Formula & System & Theory & Remark & Result \\
\hline
the CsCl-type NiAl(110) / 4 atomic planes of W2N (fcc metal with ordered N in half of its octahedral holes)(001) / CsCl-type NiAl(110) junction & listed from the bottom up, matched at 3:2:3 surface cells, strained by up to 3.7%, each crystal's close-packed rows turned from the last one's by 11° then 11° & r2SCAN + Landauer transport & this method missed its lab check on sharp joins of pure metals; an idealized interface & specific resistance 2.08 fΩ m²; mean electron reflection probability 68.0 %; Landauer conductance per area 0.3263 ×10¹⁵ S/m² \\
rutile TiO2 with 1 Hf for Ti in 8 formula units & (110) film clamped to the lattice of IrO2, space group Imm2, the ideal rutile cell's axes a ≤ b & GGA-PBEsol & the same calculation in PBEsol on the r2SCAN+rVV10 structure missed its lab check; functionals give different space groups; for one orientation of the dopants & optical permittivity along a 7.06; optical permittivity along b 7.06; optical permittivity along c 7.36 \\
aqueous conversion of [Co(C2H7NO)2(H2O)2]²⁺ (octahedral, quartet, ligand bound by 2 alcohol OH and 2 amine N, protonated at coordinated alcohol O ×2) to [Co(C2H7NO)2(H2O)3]²⁺ (octahedral, quartet, ligand bound by 1 alcohol OH and 2 amine N, protonated at alcohol O and coordinated alcohol O) & balanced by liquid water; ligand, in any protonation state: ethanolamine & ωB97M-V/SMD//B3LYP-D4 with 12 explicit outer waters and a learned potential's vibrations & not checked against measurements; unsure by about 10 kJ/mol & standard Gibbs energy change at 25 °C 16.0 kJ/mol \\
F atom transfer from adsorbed AlF$_3$ to the Al-terminated Al$_3$Ti(110) surface, leaving AlF$_2$* & - & r2SCAN+rVV10//rev-vdW-DF2 & the same calculation in rev-vdW-DF2 missed its lab check & activation barrier from the adsorbed reactant 0.78 eV; energy of the transition state relative to the gas-phase reactant -1.63 eV \\